At the r2SCAN+SOC level, conduction-band electrons in AlCuTeS (I2$_1$2$_1$2$_1$) shows a thermopower S with 1e+18 carriers/cm³ at room temperature of -318 μV K⁻¹, a thermopower S with 1e+19 carriers/cm³ at room temperature of -141 μV K⁻¹ and a thermopower S with 1e+20 carriers/cm³ at room temperature of -41 μV K⁻¹.